Simulation summary

At the one-shot HSE06 on r2SCAN+rVV10 orbitals and geometries level, a free-standing (001) slab of polar orthorhombic (Pca21) HfO₂ with 4 cation layers (polar axis [001], H₂O-covered surfaces (2 H₂O/26 Å² each)) (remark: not checked against measurements; includes the effect of the field from its faces' net charge; it may have no barrier to the lower form; only metastable) shows a slab energy in excess of the bulk crystal and free H₂O at 0 K, divided by the total area of both surfaces of 0.118 J/m² and an energy with respect to the bulk monoclinic (P21/c) phase and isolated H₂O at 0 K of 120.1 meV per cation.
According to PBEsol on r2SCAN+rVV10 geometries, a free-standing (111) slab of polar orthorhombic (Pca21) ZrO₂ with 5 cation layers (c-axis polarization, per 46 Å² cell: 2 extra F⁻ on the positive side, 2 F in place of O on the negative side) (remark: not checked against measurements; includes the effect of the field from its faces' net charge) has a surface excess energy per unit area, averaged over the top and bottom surfaces and referenced to the crystal and free HF and H₂O at 0 K of 0.343 J/m², a relative energy ΔE with the bulk m-phase (P21/c) and isolated HF and H₂O at 0 K as reference states of 150.2 meV per cation and an energy change relative to the clean slab per surface charge pair added, with HF uptake and H₂O release (negative if favourable) of -2.708 eV.
According to r2SCAN on r2SCAN+rVV10 geometries, a free-standing (010) slab of polar orthorhombic (Pca21) Hf₀.₅Zr₀.₅O₂ with 2 cation layers (polar axis c, Hf and Zr in alternate planes, in-plane lattice relaxed, with areas as cut, bare) (remark: not checked against measurements; the film left that phase as it relaxed, and what it became depends on the search) has a surface excess energy per unit area relative to the parent crystal, averaged over both sides of 1.685 J/m², an energy with respect to the bulk monoclinic (P21/c) phase of 1451.8 meV per cation and an abs. face-to-face vacuum-level offset of 0.00 eV.